Formula & Symmetry & System & Functional & Remark & Result \\
\hline
In2AlGaO6 & R3 & - & PBEsol & - & hole conductivity effective mass (directional harmonic mean) 1.665 m0; polycrystalline shear modulus in the Voigt-Reuss-Hill approximation 86.71 GPa; Hill-averaged Young's modulus 223.9 GPa; elastic stiffness constant C$_{11}$ 348.1 GPa; elastic stiffness constant C$_{12}$ 157.2 GPa; elastic stiffness constant C$_{13}$ 99.29 GPa \\
BaCdOSe & Pm, #6 & - & PBE & - & hole conductivity effective mass (directional harmonic mean) 0.367 m0 \\
dithallium oxide (Tl$_2$O) & R-3m, #166 & nanosheet, 4L & PBEsol+D3(BJ) & doubtful & hole conductivity effective mass (directional harmonic mean) 2.677 m0 \\
KLaTi$_2$O$_6$ & I-42m, #121 & - & LDA & doubtful & hole conductivity effective mass (directional harmonic mean) 1.156 m0 \\
Ba2YScSe5 & Cmc21 & - & r2SCAN & - & hole conductivity effective mass (directional harmonic mean) 0.504 m0 \\
ScTaO4 & Pc & - & PBEsol & doubtful & hole conductivity effective mass (directional harmonic mean) 3.617 m0 \\
magnesium hafnate (MgHfO$_3$) & I4/mcm, #140 & - & PBEsol & doubtful & hole conductivity effective mass (directional harmonic mean) 0.748 m0 \\
Sr$_4$H$_4$Br$_3$Cl & I4mm, #107 & - & PBE & - & hole conductivity effective mass (directional harmonic mean) 0.815 m0; polycrystalline shear modulus in the Voigt-Reuss-Hill approximation 18.27 GPa; Hill-averaged Young's modulus 45.86 GPa; maximum phonon frequency at Γ (simulation cell) 936.0 cm^-1; excess enthalpy over a mechanical mixture of P4/nmm SrHBr and P4/nmm SrHCl 4.270 meV/atom; isotropic Poisson ratio (VRH) 0.255 \\
PVO$_4$ & I-4, #82 & - & PBE & doubtful & hole conductivity effective mass (directional harmonic mean) 7.093 m0 \\
CsKAgGaF$_6$ & F-43m, #216 & - & r2SCAN & doubtful & hole conductivity effective mass (directional harmonic mean) 2.651 m0 \\
Li4SeSO8 & P-1 & - & PBEsol & doubtful & hole conductivity effective mass (directional harmonic mean) 8.240 m0 \\
La$_2$GaAlO$_6$ & I4/m, #87 & - & LDA & - & hole conductivity effective mass (directional harmonic mean) 1.206 m0 \\